First-principles data

Compound, Space group, System, Theory, Remark, Result
β-Ga2O3, -, "Mg_i migration, q=+2", r²SCAN, -, barrier to migration in the [0 1 0] direction 0.62 eV; upper-bound estimate of the (2 0 -1) in-plane migration energy barrier 0.87 eV; upper bound for the barrier height of long-range 3-D migration 0.95 eV
SiC, -, "Cr migration by the interstitial mechanism, 4H, charge 0", r²SCAN, "At the highest saddle the closed shell isn't the lowest electronic state; If the spin changes on the way, to 2 unpaired electrons, the barrier in r2SCAN in the smaller cell could be as low as 3.01 eV; If the spin changes on the way, to 4 unpaired electrons, the barrier in r2SCAN could be as low as 2.60 eV; If the spin changes on the way, to 4 unpaired electrons, the barrier in HSE06 could be as low as 2.50 eV; this method missed its lab check", (0 0 1) in-plane migration barrier 3.33 eV
bixbyite In2O3, -, "Zn_i migration, q=+2", HSE06, this method missed its lab check, Em (3D) 0.43 eV
zinc blende ZnTe, -, "Sb_i migration, q=-1", r²SCAN, "The final single points moved r2SCAN's barrier by +0.14 eV, so it depends on the k-points, or on which electronic state a run finds; this method missed its lab check", Em (3D) 0.55 eV
θ-Al2O3, -, "Hf_i migration, q=+4", r²SCAN, "The lowest form distorts the whole of the smaller supercell, so paths through it had only the larger one's lighter search; In r2SCAN a form with the displaced host atom further from the guest, or the host further rearranged, lies up to 0.3 eV below the lowest compact form", barrier to migration in the [0 1 0] direction 1.99 eV; upper-bound estimate of the (1 0 0) in-plane migration energy barrier 2.92 eV; upper bound for the barrier height of long-range 3-D migration 3.18 eV
fluorite-type CaF2, -, "Co_i migration, q=+1, unpaired electrons: 2", RPA+ on r2SCAN's orbitals, this method missed its lab check, Em (3D) 1.83 eV
hP12-WB2, -, "B_i migration, path: the easiest", r2SCAN on a learned potential's paths, -, migration barrier Em 1.37 eV
bixbyite Y2O3, -, "Al_i migration, q=+3", r²SCAN, -, Em (3D) 1.87 eV
HfSiO4, I41/amd, "Fe migration by the interstitial mechanism, zircon-type, charge 0, unpaired electrons: 2", HSE06, -, barrier to migration in the [0 0 1] direction 0.36 eV
Ba3In2O6, I4/mmm, "migration of the O vacancy, ion charge: -2, path: the easiest", r2SCAN on a learned potential's paths, -, migration barrier Em 0.60 eV
bulk 2H-WSe2, -, "Fe_i migration, q=+1, unpaired electrons: 3", HSE06, -, energy barrier for migration within the (0 0 1) plane 0.45 eV
CdZn4Se5, R3m, "Zn migration by the vacancy mechanism, charge: 2, path: the easiest", r2SCAN on a learned potential's paths, -, migration barrier Em 1.27 eV